{"compound": "the reaction Al(N(CH3)2)3* + Ta(CH3)3Cl2* → Al(N(CH3)2)3Cl* + Ta(CH3)3Cl* on Al-terminated Al3Ta(110)", "method": "r²SCAN+rVV10//rev-vdW-DF2", "remark": "the same calculation in rev-vdW-DF2 missed its lab check; an adsorbed state has a lower form, perhaps behind a barrier", "reaction barrier referenced to the separately adsorbed reactants [eV]": 0.44}
{"compound": "the reaction Rh(cod)(Cp)* + O* → Rh(cyclo[CCHCHCHCH])(cod)* + OH* on Rh(111) precovered with 7.6 O per nm²", "system": "1.57 nm² cell, cod: 1,5-cyclooctadiene", "method": "optB88-vdW//rev-vdW-DF2", "remark": "the same calculation in rev-vdW-DF2 missed its lab check on clean surfaces' barriers; the layer rearranges into a higher form than its reference, and a lower one may exist; the search may have missed a lower arrangement of the layer", "reaction barrier referenced to the separately adsorbed reactants [eV]": 0.55}